[r2SCAN+U+rVV10] sodium manganese chloride (NaMn3Cl8) (space group C2/m): Js = 0.59 T, spin polarisation at the Fermi level = 100 %
[r2SCAN with HSE06 band edges] Mg2SnSiP4 (space group I-4), Sn on Mg's site, site 2a at 0 0 0, in the growth that favours it most: defect formation energy of the +2 charge state for EF at the valence band edge = -1.61 eV, defect formation energy of the 0 charge state for EF at the valence band edge = 1.75 eV
[r2SCAN] sodium titanium fluoride (Na2TiF6) (space group P321), (10-10) slab, terminated by F over F: outward relaxation of surface F atoms relative to the slab center = -0.43 Å
[r2SCAN] γ-Y2Si2O7 (space group P21/c), (010) surface, ending in O over O and Y, from the bulk band edges: electron affinity (EA) = 1.61 eV
[r2SCAN with HSE06 band edges] SrBi6O4(PO4)4 (space group P-1), O vacancy, site 2i at 0.32 0.91 0.9, in the growth that favours it most (remark: further charges may be stable): defect formation energy of the +2 charge state for EF at the valence band edge = -3.87 eV, defect formation energy of the +1 charge state for EF at the valence band edge = -1.13 eV, defect formation energy of the 0 charge state for EF at the valence band edge = 1.44 eV
[HSE06] InGaZnO4 (space group P2/m), Sn on In's site next to a vacancy of Ga, an ordered alloy (remark: v_Ga can rearrange into a lower defect): association energy (Fermi energy at the conduction band edge, isolated defects minus complex) = 1.04 eV
[HSE06 on a learned potential's paths] BaMn2O9P2 (space group C2), barium vacancy migration, ion charge: 2, path: the easiest: migration energy = 1.85 eV
[r2SCAN+rVV10 with HSE06 band edges] CuPt-ordered In2AsP (space group R3m), As on In's site, site 3a at 0 0 0 (remark: further charges may be stable): FWHM at 300 K of the luminescence from hole capture by a centre of charge +1 = 0.24 eV
[r2SCAN with HSE06 band edges] yttrium tungsten oxide (Y2WO6) (space group P212121), C_O defect, on the 4a site, fractional coordinates 0.18, 0.64, 0.82 (remark: further charges may be stable): ε(0/-2) − Ev = 3.37 eV, Ec − ε(0/-2) = 1.61 eV
[r2SCAN+rVV10 with HSE06 band edges] In2TeSe4 (space group I4/m), Sn on In's site (remark: further charges may be stable): ε(+1/-1) − Ev = 1.44 eV, Ec − ε(+1/-1) = 0.61 eV
[r2SCAN] eta-AuSn4 (space group Ccce), dilute Mn solute (remark: it replaces Sn): dissolution energy at saturation = 0.53 eV, volume change = -9.8 Å³ per solute atom, solute magnetic moment = 4.3 μB
[DD-RSH-CAM] strontium gallium oxide (Sr3Ga2O6) (space group I4/mmm), Ga_i defect: ε(+3/+1) − Ev = 3.87 eV, Ec − ε(+3/+1) = 0.46 eV